Computed values

When Be1 Mg1 Se4 Zn2 in R3m is calculated with PET-OMAD-S (machine-learned potential), the lowest Γ-point phonon frequency excluding acoustic modes (imaginary reported as negative) is 41.95 cm-1.
When Y2PtTe in R-3m is calculated with PBEsol, the θ_D^el is 221.5 K.
When Al9 Ta1 Ti2 in Fmmm is calculated with PET-OMat-S (machine-learned potential), the Hill shear modulus is 84.48 GPa, the Hill Young's modulus E_H is 202.9 GPa, the ν (Hill average) is 0.201, the speed of sound (longitudinal, polycrystalline) is 7.060 km s⁻¹, the v_t (polycrystal) is 4.320 km s⁻¹ and the θ_D^el is 564.9 K.
When ErNbAl4 in F-43m is calculated with r2SCAN, the mean atomic volume is 17.5 A^3/atom.
When Hf4SSe5Te2 in Pm is calculated with r²SCAN+rVV10, the mean atomic volume is 26.3 A^3/atom.
When In1 V3 in Pm-3n (under an applied pressure of 6 GPa) is calculated with PBEsol, the lowest Γ-point phonon frequency excluding acoustic modes (imaginary reported as negative) is 84.26 cm-1.
We ran HSE06 on ordered Sn0.25Si0.75 in P-4m2 (ε_[100] = -1.5%, uniaxial) and found that its theoretical energy band gap is 0.60 eV.
We ran GFN1-xTB (tight binding) on Al3 Ga1 P3 Sb1 in Cm (under an applied pressure of 4 GPa) (remark: without LO-TO splitting) and found that its highest-frequency Γ mode without LO–TO splitting is 445 cm-1.
We ran PBEsol on Al1 Cs2 F8 Ga1 in I4/mmm and found that its relative permittivity ε_r (electronic contribution, averaged over directions) is 2.334, its directionally averaged long-wavelength refractive index is 1.528 and its double refraction (n_e − n_o) is -0.019.
We ran GW (G0W0 from r²SCAN) on NaSrLaBr6 in P3 and found that its theoretical min. direct gap is 6.575 eV.
We ran vdW-DF3-opt2 on Hf1 S2 Se4 Sn2 in P3m1 and found that its m_e* is 0.42 mₑ.
We ran r2SCAN on Cu1 Mg1 Ti1 Zn1 in F-43m (under an applied pressure of 15 GPa) (remark: without LO-TO splitting) and found that its highest-frequency Γ mode without LO–TO splitting is 346 cm-1.
When Cl2 Hg1 O2 Sn1 Sr1 in Cm is calculated with PBEsol, the static dielectric constant κ is 15.4.
When Cu3Au-type Mn3Ge is calculated with HSEsol (remark: doubtful), the lowest Γ-point phonon frequency excluding acoustic modes (imaginary reported as negative) is 159.5 cm-1.
When BaScAgS2Se in Cmcm (at 2 GPa) is calculated with r2SCAN, the a-axis length is 4.013 Å, the unit cell dimension b is 13.68 Å, the c lattice constant is 10.14 Å, the ρ_calc is 5.166 g/cm3, the mean distance to the closest neighbouring atom is 2.626 Å and the shortest Se–X distance (X in the first shell) is 2.569 Å.
When Cu1 La1 S3 Sn1 in P2_1/m is calculated with PBEsol, the m_e* is 1.16 mₑ.